{"compound": "ordered Ti0.75Zr0.25", "space_group": "Cmmm, No. 65", "method": "BLYP", "D(E) averaged from about 0.2 eV below to about 0.2 eV above E_F [states/eV per atom]": 1.867, "⟨v_F⟩ [10⁵ m/s]": 3.179}
{"compound": "FeCoB2", "space_group": "Imm2", "system": "on the lattice of FeRuB2", "method": "r2SCAN meta-GGA", "D(E) averaged from about 0.2 eV below to about 0.2 eV above E_F [states/eV per atom]": 0.422, "⟨v_F⟩ [10⁵ m/s]": 3.650, "spin polarization near the Fermi level [%]": 13.06, "maximum local spin moment [Bohr magnetons]": 1.641}
{"compound": "W-Cu compound W3Cu", "space_group": "Pm-3n, No. 223", "system": "lattice fixed to that of W3Al", "method": "r2SCAN meta-GGA", "D(E) averaged from about 0.2 eV below to about 0.2 eV above E_F [states/eV per atom]": 0.758}
{"compound": "strontium cadmium tin silicide (SrCd2SnSi)", "space_group": "I4mm, No. 107", "method": "SCAN+rVV10", "remark": "doubtful", "D(E) averaged from about 0.2 eV below to about 0.2 eV above E_F [states/eV per atom]": 0.241}
{"compound": "TaTiVN3", "space_group": "P-6", "method": "r2SCAN+SOC", "D(E) averaged from about 0.2 eV below to about 0.2 eV above E_F [states/eV per atom]": 0.241}
{"compound": "Gd3AlC", "space_group": "Pm-3m", "method": "HSE06 hybrid DFT", "D(E) averaged from about 0.2 eV below to about 0.2 eV above E_F [states/eV per atom]": 0.287, "spin polarization near the Fermi level [%]": -30.20, "maximum local spin moment [Bohr magnetons]": 7.026}
{"compound": "tantalum zirconium molybdenum phosphide (Ta2ZrMoP4)", "space_group": "Pmm2, No. 25", "method": "rMS-RPBEl", "D(E) averaged from about 0.2 eV below to about 0.2 eV above E_F [states/eV per atom]": 0.253}
{"compound": "calcium cobalt arsenide (CaCo2As2)", "space_group": "P-3m1, No. 164", "method": "DFT-LDA", "D(E) averaged from about 0.2 eV below to about 0.2 eV above E_F [states/eV per atom]": 0.785}
{"compound": "Ti-Ta-Ru compound Ti2Ta2Ru", "space_group": "I4/mmm, No. 139", "system": "lattice fixed to that of Ti2Mo2Ru", "method": "SCAN", "D(E) averaged from about 0.2 eV below to about 0.2 eV above E_F [states/eV per atom]": 1.011}
{"compound": "CaPd2Sn", "space_group": "R-3m", "method": "r2SCAN meta-GGA", "D(E) averaged from about 0.2 eV below to about 0.2 eV above E_F [states/eV per atom]": 0.476, "⟨v_F⟩ [10⁵ m/s]": 7.347, "Drude plasma energy ħω_p averaged over directions [eV]": 6.411, "basal-plane Drude plasma energy ħω_p [eV]": 7.014, "free-carrier plasma energy in the c direction [eV]": 4.991, "direction-averaged ρλ [10⁻¹⁶ Ω m²]": 10.70}
{"compound": "Ni-Cu-In compound NiCuIn4", "space_group": "P4/mmm, No. 123", "system": "at p = 3 GPa", "method": "r2SCAN meta-GGA", "D(E) averaged from about 0.2 eV below to about 0.2 eV above E_F [states/eV per atom]": 0.327}
{"compound": "Co-Al compound CoAl4", "space_group": "I4/mmm, No. 139", "system": "shear strain of +2.25% between the [110] and [001] directions", "method": "optB88-vdW", "D(E) averaged from about 0.2 eV below to about 0.2 eV above E_F [states/eV per atom]": 0.422}
{"compound": "Zr-Rh-Pt-Au compound ZrRhPtAu", "space_group": "Pmmm, No. 47", "method": "DFT-LDA", "D(E) averaged from about 0.2 eV below to about 0.2 eV above E_F [states/eV per atom]": 0.123}
{"compound": "yttrium rhodium carbide (YRhC2)", "space_group": "Amm2, No. 38", "system": "uniaxially strained by -1% along [010]", "method": "OFR2", "D(E) averaged from about 0.2 eV below to about 0.2 eV above E_F [states/eV per atom]": 0.200, "strain energy [meV atom⁻¹]": 0.923, "uniaxial tensile stress (negative in compression) [GPa]": -2.138}
{"compound": "Hf4ON", "space_group": "Cmmm, No. 65", "system": "lattice fixed to that of Hf4CN", "method": "rSCAN", "D(E) averaged from about 0.2 eV below to about 0.2 eV above E_F [states/eV per atom]": 0.379}
{"compound": "WSi3C4", "space_group": "Amm2, No. 38", "system": "(001) plane strained biaxially by -4.5%, remaining dimensions unchanged", "method": "HSE12s", "D(E) averaged from about 0.2 eV below to about 0.2 eV above E_F [states/eV per atom]": 0.133, "strain energy [meV atom⁻¹]": 82.10, "mean biaxial stress (tension positive) [GPa]": -29.22}
{"compound": "Co-Ni-Ag compound CoNiAg4", "space_group": "P4/mmm, No. 123", "method": "PBEsol+SOC", "D(E) averaged from about 0.2 eV below to about 0.2 eV above E_F [states/eV per atom]": 0.978, "maximum local spin moment [Bohr magnetons]": 1.791, "maximum absolute local orbital moment [Bohr magnetons]": 0.151}
{"compound": "Fe3Cu", "space_group": "I4/mmm", "method": "r2SCAN meta-GGA", "D(E) averaged from about 0.2 eV below to about 0.2 eV above E_F [states/eV per atom]": 0.590, "⟨v_F⟩ [10⁵ m/s]": 4.374, "spin polarization near the Fermi level [%]": -54.76, "maximum local spin moment [Bohr magnetons]": 2.913}
{"compound": "Nb-Au compound Nb4Au", "space_group": "C2/m, No. 12", "method": "r2SCAN meta-GGA", "D(E) averaged from about 0.2 eV below to about 0.2 eV above E_F [states/eV per atom]": 0.875}
{"compound": "A15 V3Pt", "space_group": "Pm-3n", "method": "WC", "D(E) averaged from about 0.2 eV below to about 0.2 eV above E_F [states/eV per atom]": 1.457}
{"compound": "Pb2CrO4", "space_group": "I4/mmm", "system": "on the lattice of Ba2CrO4", "method": "r2SCAN meta-GGA", "D(E) averaged from about 0.2 eV below to about 0.2 eV above E_F [states/eV per atom]": 0.386, "spin polarization near the Fermi level [%]": 100, "maximum local spin moment [Bohr magnetons]": 1.916}
{"compound": "Hf2NbSe2Te4", "space_group": "P3m1, No. 156", "method": "TM", "D(E) averaged from about 0.2 eV below to about 0.2 eV above E_F [states/eV per atom]": 0.402}
{"compound": "terbium iron boride (TbFe2B2)", "space_group": "I4/mmm, No. 139", "method": "r2SCAN meta-GGA", "remark": "doubtful: it relaxed to a cell whose proportions differ from the given one's by over 8%", "D(E) averaged from about 0.2 eV below to about 0.2 eV above E_F [states/eV per atom]": 1.222, "spin polarization near the Fermi level [%]": -70.03, "maximum local spin moment [Bohr magnetons]": 6.128}
{"compound": "indium gallium sulfide (InGa2S2)", "space_group": "R3m, No. 160", "method": "DFT (PBEsol)", "D(E) averaged from about 0.2 eV below to about 0.2 eV above E_F [states/eV per atom]": 0.266}